DFT results

Task: estimate the r2SCAN+rVV10 result for the reaction Ta-O + H2 → Ta-H + H-O of one molecule with one Ta-O bond in amorphous phase of Ta$_{2}$O$_{5}$ (product of attack on a representative 1.95 Å Ta–O bond, attacked Ta initially coordinated by 6 O, leaving O by 2 Ta at 145° to that bond) (remark: a learned potential made the glass; other bonds change too; reducing the cations instead may be far more favourable; the attacked bond doesn't fully break).
Answer: net charge on the attacked Ta by Bader partitioning 2.91 e, Bader charge q(O) of the leaving atom -1.28 e, Bader effective charge of the attacking H atom from the molecule -0.41 e and Bader effective charge of the H atom that undergoes transfer 0.67 e